First-principles data

| Compound | Space group | Case | Functional | Remark | Eb to the dislocation, positive if attractive [eV] |
|---|---|---|---|---|---|
| rhodium (Rh) | No. 225 | substitutional Mo on the Rh site at the 1/2⟨110⟩ 60° dislocation, 1/2⟨110⟩(111) slip system, dislocation line along ⟨110⟩, one defect every 8.0 Å along the dislocation | RPBE on PBEsol geometries | the same calculation in r2SCAN missed its lab check in other metals | 0.20 |
| molybdenum (Mo) | No. 229 | Ge solute substituting for Mo at the edge dislocation with Burgers vector 1/2⟨111⟩, 1/2⟨111⟩(110) slip system, dislocation line along ⟨112⟩, one defect every 7.7 Å along the dislocation | GGA-PBEsol | the same calculation in r2SCAN missed its lab check in other metals | 0.88 |